DFT results

| Compound | Symmetry | System | Functional | Remark | E_surf [J m-2] |
|---|---|---|---|---|---|
| CrB-type strontium monosilicide(100) surface | - | 4.8 Å thin film | PBE+D3 | doubtful: it includes the strain energy of another functional's geometry | 1.0 |
| tetragonal CoNiAl₂(110) surface | P4/mmm | 8.0 Å thin film | PET-OMat-S (machine-learned potential) | - | 1.8 |
| MnP-type palladium monosilicide(001) surface | - | 12.2 Å thin film | PET-OMat-S (machine-learned potential) | - | 1.4 |
| monoclinic magnesium metagermanate(100) surface | C2/m | 11.6 Å thin film | DFT-PBE | - | 0.6 |
| trigonal MgCdS₂(112̄0) surface | P3m1 | 8.2 Å thin film | DFT-PBE | - | 0.4 |
| monoclinic Ni₃Sn₄(001) surface | C2/m | 15.0 Å thin film | DFT-r2SCAN | doubtful: it includes the strain energy of another functional's geometry | 1.0 |
| orthorhombic HfZrTiN₃(010) surface | Imm2 | 6.7 Å thin film | DFT-PBEsol | - | 1.6 |
| tetragonal trisodium orthovanadate(100) surface | I4̄2m | 10.0 Å thin film | DFT-r2SCAN | - | 0.8 |